Computed values

Calculations on Ta$_2$CrRu (P4/mmm) with r²SCAN yield a bulk modulus B$_0$ of 258 GPa.
Calculations on SrAlSi (P$\bar{6}$m2) with r²SCAN yield a N_4d(E$_F$) of Sr in states/(eV·Sr atom) of 0.64, a N_3p(E$_F$) of Al in states/(eV·Al atom) of 0.28 and a N_3p(E$_F$) of Si in states/(eV·Si atom) of 0.17.